DFT results

r2SCAN+rVV10 predicts that an I4/mcm Ta5Si3(110)/Cmc21 Rb2S3(110) junction has a shortest interfacial contact distance of 2.42 Å and a dipole potential step across the interface of 0.579 eV.
r2SCAN+rVV10 predicts that a Fm-3m TiN(100)/I4/mmm La2O2Te(103) junction has a shortest interfacial contact distance of 2.04 Å and a dipole potential step across the interface of 0.127 eV.
r2SCAN+rVV10 predicts that P63/mmc Ru(0001) on R-3m NaYS2(0001) has a shortest interfacial contact distance of 2.97 Å and a dipole potential step across the interface of 1.89 eV.
r2SCAN+rVV10 gives an I41md NbAs(103)/Fm-3m Mg2Sn(111) junction, coincidence cell 2 a shortest interfacial contact distance of 2.61 Å and a dipole potential step across the interface of 1.59 eV.
r2SCAN+rVV10 predicts that P63/mmc Dy(10-10) on P-4m2 Si3Ge(110) [diamond structure (100)] has a shortest interfacial contact distance of 2.71 Å and a dipole potential step across the interface of -1.18 eV.
r2SCAN+rVV10 gives Pm-3m PrMg(100) on P-31m CaSb2O6(10-11) a shortest interfacial contact distance of 1.98 Å and a dipole potential step across the interface of -1.74 eV.
r2SCAN+rVV10 predicts that P-6m2 NbN(10-10) on Fm-3m Li2S(110), fit 2 has a shortest interfacial contact distance of 2.12 Å and a dipole potential step across the interface of 0.590 eV.
r2SCAN+rVV10 gives a Pnma Ca2Sn(001)/P3221 SiO2(10-10) junction a shortest interfacial contact distance of 2.19 Å.
r2SCAN+rVV10 predicts that a Fm-3m NbN(100)/Pbcn CaB2O4(101) junction has a shortest interfacial contact distance of 1.61 Å and a dipole potential step across the interface of -0.0758 eV.
r2SCAN+rVV10 predicts that an Im-3m Li(110)/P-421c Pd4Se(100) junction, coincidence cell 3 has a shortest interfacial contact distance of 2.35 Å.
r2SCAN+rVV10 predicts that a Cmcm YGe3(010)/Pnnm CrB4(101) junction has a shortest interfacial contact distance of 2.13 Å.
r2SCAN+rVV10 gives a P-6m2 WN(10-12)/Amm2 BaTiO3(100) junction a shortest interfacial contact distance of 1.93 Å and a dipole potential step across the interface of -0.0211 eV.
r2SCAN+rVV10 gives a P63/mmc Zr(0001)/P63mc CdS(0001)A junction a shortest interfacial contact distance of 2.52 Å and a dipole potential step across the interface of 0.551 eV.
r2SCAN+rVV10 gives an I41md NbAs(103)/Fm-3m Mg2Si(111) junction a shortest interfacial contact distance of 2.47 Å and a dipole potential step across the interface of 1.72 eV.
r2SCAN+rVV10 predicts that a C2/m Ga2O3(100)/Fd-3m C(111) junction has a shortest interfacial contact distance of 1.41 Å.
r2SCAN+rVV10 predicts that an I4/mmm ZrAl3(001)/F-43m BeSe(110) junction has a shortest interfacial contact distance of 2.56 Å and a dipole potential step across the interface of -0.110 eV.